[PET-MAD-S 1.6 (machine-learned potential)] hexagonal LaIrZn [P-6m2], +2.4% [1-100] uniaxial strain, lateral dimensions fixed: lowest zone-center optical phonon frequency (negative if imaginary) = 55.97 cm-1
[DFT-PBEsol] rock-salt NaBr, under uniaxial strain of -2% in the [110] direction: lowest zone-center optical phonon frequency (negative if imaginary) = 135.5 cm-1
[MACE-MPA-0 (machine-learned potential)] cubic CrGe [P213], biaxially strained by +1% in the (001) plane: lowest zone-center optical phonon frequency (negative if imaginary) = 106.5 cm-1
[HSE06+D3] trigonal Cd2Al2Se3Te2 [P-3m1]: lowest zone-center optical phonon frequency (negative if imaginary) = 26.29 cm-1
[PET-OMat-S (machine-learned potential)] ReAlSn [I4mm]: lowest zone-center optical phonon frequency (negative if imaginary) = 145.3 cm-1, direction-averaged lattice contribution to the thermal conductivity at 300 K = 15.87 W/m-K, in-plane (⊥ c) lattice thermal conductivity at 300 K = 16.05 W/m-K, κ_L,c(300 K) = 15.52 W/m-K, mean κ_lat of the monoisotopic crystal at T = 300 K = 16.46 W/m-K
[PET-OMAD-S (machine-learned potential)] orthorhombic ZrNbN2 [Pmmn]: lowest zone-center optical phonon frequency (negative if imaginary) = -204.1 cm-1
[HSE06+D3] rhombohedral Cu2GeCl6 [R-3], same cell size and shape as Cu2SnCl6: lowest zone-center optical phonon frequency (negative if imaginary) = 59.20 cm-1
[DFT-r2SCAN] cubic Mg3Ga [Pm-3m]: lowest zone-center optical phonon frequency (negative if imaginary) = 138.2 cm-1, λ = 0.480, electronic mean free path at T = 300 K = 12.04 nm